Computed values

Ga3Al2PAs4 in Cm | TM | orientationally averaged effective hole mass (harmonic average): 0.215 m_e
rhombohedral Ti2S3 in R-3, phosphorus substituting for sulfur, on 1 of 18 sublattice sites | r2SCAN meta-GGA | ΔE_sub: 1.4 eV
orthorhombic ZnSiN2 in Pna21, Fe substituting for Si, 12.5% Fe | vdW-DF-cx | theoretical HOMO-LUMO gap: 0.000 eV
orthorhombic LaPtAuAl5 in Imm2 | DFT (PBEsol) | volume per atom: 19 Å³/atom